{"formula": "(010)-oriented In2Sc3Se6 surface", "sg": "C2/m, #12", "case": "5.8 Å film", "xc": "r2SCAN", "surface energy per unit area [J/m2]": 0.85}
{"formula": "(0001)-oriented Mo6V surface", "sg": "R-3m, #166", "case": "6.3 Å film", "xc": "HSE06", "remark": "doubtful: it includes the strain energy of another functional's geometry", "surface energy per unit area [J/m2]": 3.49}
{"formula": "BrHg2N", "sg": "P63/mmc, #194", "case": "Se_Br (6-fold site), 1 in 8", "xc": "WC", "remark": "doubtful", "calculated largest spacing between adjacent energy levels near the Fermi level [eV]": 0.422}
{"formula": "(110)-oriented AlInZr2 surface", "sg": "Pmmm, #47", "case": "7.5 Å film", "xc": "PBEsol", "surface energy per unit area [J/m2]": 1.53}